Computed values

Crystal; Symmetry; Functional; Reflectivity at 450 nm [%]; Reflectivity at 550 nm [%]; Reflectivity at 633 nm [%]; Reflectivity at 650 nm [%]
HfNi5B2; Immm; r²SCAN; 58; 63; 63; 64
tetragonal AlCa2Y; P4mm, tetragonal; r²SCAN; 51; 58; 65; 64
CaPd2Sn; P63/mmc; r²SCAN; 34; 49; 57; 60
tetragonal Au2Cu5Zn; I4/mmm, tetragonal; r²SCAN; 59; 71; 83; 85
monoclinic Ni7Si3; C2/m, monoclinic; r²SCAN; 49; 54; 58; 58
Ta4WMn; P4/mmm; r²SCAN; 57; 58; 57; 57
tetragonal AuBaRhSb2; P4/nmm, tetragonal; r²SCAN+rVV10; 41; 40; 48; 48
Ta3Fe; P4/mmm; r²SCAN; 52; 55; 60; 61
CaCuIn2; Cmcm; r²SCAN; 59; 61; 56; 56
Y3AuAl2; P4/mmm; r²SCAN; 55; 60; 57; 57
orthorhombic PTaZr; Pnma, orthorhombic; r²SCAN; 51; 54; 55; 54
tetragonal Cu9Pd2Rh; P4/mmm, tetragonal; r²SCAN; 56; 60; 64; 64
monoclinic CaGa3Mg9; C2/m, monoclinic; r²SCAN; 78; 78; 78; 79
body-centered cubic platinum; -; r²SCAN; 72; 78; 83; 83
hexagonal Ge6Ir6La; P6/mmm, hexagonal; r²SCAN; 49; 57; 56; 56
tetragonal As3Ca2PPd4; P-4m2, tetragonal; r²SCAN; 29; 56; 66; 68
tetragonal AgAu7Sr2; P-4m2, tetragonal; r²SCAN; 40; 53; 53; 55
hexagonal Co3RhSc2; P63/mmc, hexagonal; r²SCAN; 61; 56; 55; 55
tetragonal Al3NbTi4; P4/mmm, tetragonal; r²SCAN; 55; 59; 60; 59
orthorhombic Ca2PtZn; Amm2, orthorhombic; r²SCAN; 48; 51; 49; 50
hexagonal GaNbPd; P63/mmc, hexagonal; r²SCAN; 52; 58; 60; 60
monoclinic AuBrTe2; Cm, monoclinic; r²SCAN+rVV10; 46; 46; 51; 51
monoclinic Ag2In; C2/c, monoclinic; r²SCAN; 68; 68; 71; 73
orthorhombic Ba3Bi4; Cmcm, orthorhombic; r²SCAN+rVV10; 47; 45; 48; 47
WPt6Ag; P4/mmm; r²SCAN; 69; 69; 70; 70
orthorhombic Ca2Cu2Mg; Immm, orthorhombic; r²SCAN; 62; 77; 76; 76
MoRh5Ga4; P4/mmm; r²SCAN; 52; 53; 54; 54
hexagonal NRe2; P63/mmc, hexagonal; r²SCAN; 52; 55; 55; 55
monoclinic InPt2Y; P21/m, monoclinic; r²SCAN; 54; 57; 57; 57
Sc5Pt6Sn; Immm; r²SCAN; 31; 48; 60; 62
rhombohedral Co3Mg2P; R-3m, rhombohedral; r²SCAN; 52; 60; 63; 63
tetragonal Ge2Pd7Zr; I4/mmm, tetragonal; r²SCAN; 58; 61; 59; 58